| crystal | case | functional | remark | C_Q(¹⁷O) [MHz] | quadrupolar asymmetry |
|---|---|---|---|---|---|
| amorphous phase of InGaZnO4 (270 K/ps quench) | O atom (bonded to 2 In, 1 Ga and 1 Zn; 3.60 Å from the defect) at interstitial H (charge -1; as a hydroxyl; nearest metals Zn at 2.4 Å, Zn at 2.4 Å, In at 2.5 Å, Ga at 2.6 Å and In at 2.6 Å) | r²SCAN | such values missed their lab check; a learned potential made the glass; metals trap two of the electrons, and in HSE06 such forms are almost never as stable as charge +1 | -3.42 | 0.75 |